Calculated properties

Compound; Space group; System; Theory; Remark; Hole effective mass (harmonic mean over directions) [m_0]
C8H26Al2N4; P-1; -; GLLB-SC; -; 3.293
monoclinic L-histidine (C6H9N3O2); -; -; AK13; -; 5.004
monoclinic Cs2Cu2HfSe4; C2; -; DFT (r2SCAN); doubtful: the gap is so narrow that the bands may be inverted; 1.786
monoclinic In2AlTeSe2; Cm; (001) biaxial strain, ε = -2%; DFT (LDA); -; 0.295
monoclinic Rb3Nb2S11; C2/c; in the unit cell of K3Nb2S11; DFT (r2SCAN); doubtful; 8.363
SrAl2ZrO6; R32; -; DFT-PBEsol; doubtful; 1.898
C4H4N8; P21/c; at 0.5 GPa; rVV10; doubtful; 3.572
trigonal La3YSc2O9; P3m1; -; DFT (r2SCAN); doubtful; 6.476